Calculated properties

| Compound | Space group | Case | Theory | Remark | γ_surf [J/m²] |
|---|---|---|---|---|---|
| orthorhombic NiPtFe2 | Pmmm, #47 | (110) facet, 4.2 Å thick layer | PET-OMat-S (machine-learned potential) | - | 1.85 |
| SrCdSbF | P4/nmm | (100) surface, 6.6 Å film | GGA-PBEsol | - | 0.62 |
| rhombohedral GaAuPAs | R3m, #160 | (11-20) facet, 3.9 Å thick layer | GGA-PBEsol | doubtful: it includes the strain energy of another functional's geometry | 0.58 |
| rutile VO2 | P42/mnm | (001) surface, 5.6 Å film | WC | - | 1.35 |
| trigonal GaIn2As3 | P3m1, #156 | (11-20) facet, 8.4 Å thick layer | r²SCAN | doubtful: it includes the strain energy of another functional's geometry | 0.56 |
| cubic Na3SbSe4 | - | (001) facet, 14.8 Å thick layer | GGA-PBE | doubtful: it includes the strain energy of another functional's geometry | 0.16 |
| YNbO4 | P2/c | (001) surface, 7.9 Å film | SevenNet-l3i5 (machine-learned potential) | - | 0.78 |
| hexagonal GaLiGe | P63mc, #186 | (11-20) facet, 8.4 Å thick layer | GGA-PBEsol | - | 0.77 |
| orthorhombic ordered Ba0.5Sr0.5ZnOS | Amm2, #38 | (010) facet, 7.7 Å thick layer | PET-OMat-S (machine-learned potential) | - | 0.62 |
| tetragonal ordered Si1.5Ge0.5C | I-4m2, #119 | (100) facet, 8.2 Å thick layer | PBE+D3(BJ) | doubtful: it includes the strain energy of another functional's geometry | 1.53 |
| orthorhombic ordered Ta0.5Nb0.5 | Cmmm, #65 | (010) facet, 9.3 Å thick layer | GGA-PBEsol | - | 2.43 |
| delta-WN | P-6m2, #187 | (11-20) facet, 4.3 Å thick layer | GGA-PBE | doubtful: it includes the strain energy of another functional's geometry | 1.90 |